DFT results

formula	space group	system	theory	remark	result
AgSn$_{2}$InTe$_{4}$	P2/m	neutral silver-site vacancy, 32-atom cell, from the pure elements	r2SCAN+SOC	doubtful: it includes the strain energy of another functional's geometry	ΔE$_{f}$ 0.1 eV
Pt7Ag2	P-31m	(0001) surface, 6.9 Å film	rev-vdW-DF2	-	electron work function 6.0 eV
NbCrPt$_{6}$	P4/mmm	neutral hydrogen in an interstitial position, 32-atom cell, from the pure elements	SevenNet-0 (machine-learned potential)	-	ΔE$_{f}$ 0.5 eV
Mn$_{2}$Fe$_{2}$CoPd$_{2}$Ni	Fmmm	-	WC	-	average DOS within approximately ±0.4 eV of the Fermi level 1.175 states/eV per atom; DOS spin polarization near E$_{F}$ -26.07 %; maximum atom-resolved spin moment 3.228 Bohr magnetons
CaY2Te3	P-3m1	neutral Te vacancy (next to 6 Y), 24-atom cell	PBEsol	-	average DOS within approximately ±0.4 eV of the Fermi level 0.497 states/eV per atom
Mg$_{2}$ZrPb	P4/mmm	-	PBEsol	-	volume 22 A^3/atom
MnOF2	P21/c	(010) surface, 9.8 Å film	r2SCAN	-	valence band maximum below the vacuum level 6.3 eV
Y$_{3}$CuSiSe$_{7}$	P6$_{3}$	antimony-on-selenium substitution (site 2 of 3), 1 in 14	r2SCAN	-	calculated largest gap near E$_{F}$ 1.388 eV; calculated HOMO-LUMO gap 0.000 eV